Formula & Space group & System & Theory & Remark & Result & expt. \\
\hline
monoclinic Tl$_{3}$Al$_{3}$Se$_{5}$Te & Cm & - & PBE+D3(BJ) & - & lattice parameter a 20.19 Å; lattice constant b 3.965 Å; c-axis lattice parameter 9.488 Å & - \\
BaAsBr & Cc & (010) surface, 4.9 Å film & DFT (LDA) & doubtful: it includes the strain energy of another functional's geometry & surface energy per unit area -0.05 J/m2 & - \\
GaTe & R3m & sheet, 1 layer & optB88-vdW & - & EA 4.10 eV & - \\
trigonal ordered Mg$_{0.25}$Cd$_{0.25}$Zn$_{0.5}$O & P3m1 & neutral zinc-on-cadmium antisite defect, 32-atom cell, μ$_{i}$ = μ$_{i}$(pure element) & DFT (LDA) & doubtful: it includes the strain energy of another functional's geometry & E$_{form}$ -1.13 eV & - \\
hexagonal GeSb$_{2}$Te$_{4}$ & - & neutral antimony-on-tellurium antisite defect (next to 3 Ge and 3 Te), 28-atom cell, μ$_{i}$ = μ$_{i}$(pure element) & DFT-r2SCAN & doubtful: it includes the strain energy of another functional's geometry & E$_{form}$ 0.29 eV & - \\
hexagonal MoRu$_{3}$ & P6$_{3}$/mmc & neutral vacancy on the molybdenum sublattice, simulation box of 24 atoms & DFT-PBEsol & - & DOS within ~0.4 eV of E$_{F}$ 1.021 states/eV per atom & - \\
rhombohedral ordered InAl$_{0.75}$Ga$_{0.25}$O$_{3}$ & R3 & - & DFT-PBE & - & ΔH$_{f}$ -2.06 eV/atom & - \\
trigonal CdZn$_{2}$S$_{3}$ & P3m1 & neutral vacancy on the zinc sublattice (site 2 of 4), 36-atom cell, μ$_{i}$ = μ$_{i}$(pure element) & DFT-r2SCAN & doubtful: it includes the strain energy of another functional's geometry & E$_{form}$ 4.76 eV & - \\
orthorhombic ordered Sn$_{0.25}$Ge$_{0.5}$Si$_{0.25}$O$_{2}$ & Imm2 & neutral vacancy on the germanium sublattice (site 2 of 2), 36-atom cell, μ$_{i}$ = μ$_{i}$(pure element) & MACE-MPA-0 (machine-learned potential) & - & E$_{form}$ 10.49 eV & - \\
WMoCuAl5 & P4/mmm & Ti substituting for Mo, 1 in 4 & DFT-PBE & - & DOS within ~0.4 eV of E$_{F}$ 0.266 states/eV per atom & - \\
Al2Cu & Pmmm & - & MS2 & - & DOS within ~0.2 eV of E$_{F}$ 0.290 states/eV per atom & - \\
rhombohedral Au$_{5}$Sb & R32 & neutral vacancy on the gold sublattice (next to 9 Au and 3 Sb), simulation box of 24 atoms & DFT-PBEsol & doubtful & DOS within ~0.4 eV of E$_{F}$ 0.300 states/eV per atom & - \\
rhombohedral CrSiTe$_{3}$ & R-3 & neutral silicon-on-tellurium antisite defect, 30-atom cell, μ$_{i}$ = μ$_{i}$(pure element) & DFT (LDA) & doubtful: it includes the strain energy of another functional's geometry & E$_{form}$ 1.94 eV & - \\
orthorhombic ordered Sn$_{0.5}$Ge$_{0.5}$ & Pmma & (001)-oriented surface, 6.2 Å thick hydrogen-passivated film & DFT-PBEsol & - & surface formation energy with respect to the bulk and H$_{2}$ molecules 0.763 J/m2 & - \\
ordered MoS$_{1.5}$Te$_{0.25}$Se$_{0.25}$ & - & free-standing 2D crystal & DFT-PBEsol & - & mixing energy relative to isostructural Mo$_{2}$S$_{3}$Se and Mo$_{2}$S$_{3}$Te sheets 1.914 meV/atom & - \\
chalcopyrite CuGaSe$_{2}$ & - & neutral hydrogen at an interstitial site, simulation box of 32 atoms & DFT-PBEsol & - & maximum change in position of a host atom 0.582 Å & - \\
MgO & - & (001)-oriented surface, film thickness 12.6 Å & DFT-r2SCAN & - & theoretical minimum direct band gap 4.330 eV & bulk MgO (Fm-3m): band gap 7.83 eV \\
orthorhombic ordered W$_{0.5}$Mo$_{0.5}$ & Cmmm & (010)-oriented surface, film thickness 6.7 Å & PET-MAD-S 1.6 (machine-learned potential) & - & surface energy per unit area 3.26 J/m2 & - \\
trigonal Mg$_{5}$ZnO$_{6}$ & P31m & - & DFT-PBE & - & V/N 12.2 Å³/atom & - \\
rhombohedral InAlSbBi & R3m & (11-20)-oriented surface, film thickness 6.9 Å & PBE+D3(BJ) & doubtful: the gap is so narrow that the bands may be crossed or inverted & theoretical energy gap 0.08 eV & - \\
monoclinic ordered In$_{0.25}$Ga$_{0.25}$Al$_{0.5}$N & Pm & gallium-site mercury, 1 in every 4 substituted & DFT-PBEsol & - & lattice parameter a 5.285 Å; lattice constant b 3.239 Å; c-axis lattice parameter 5.666 Å; average distance from the dopant site to its 4 nearest neighbors 2.264 Å; change in average atomic volume 2.443 % & - \\
Au2CuSn & P4mm & (110) surface, 7.5 Å film & DFT-PBEsol & - & DOS within ~0.2 eV of E$_{F}$ 0.364 states/eV per atom & - \\
rock-salt TaC & - & (110)-oriented surface, film thickness 9.4 Å & DFT-PBEsol & - & E$_{vac}$ − E$_{F}$ 4.07 eV & TaC (Fm-3m): work function 3.8 eV \\
GeSi2N4 & Cc & Al substituting for Ge, 1 in 4 & DFT-PBEsol & - & theoretical largest spacing between adjacent energy levels near the Fermi level 3.254 eV; theoretical HOMO-LUMO gap 0.000 eV & - \\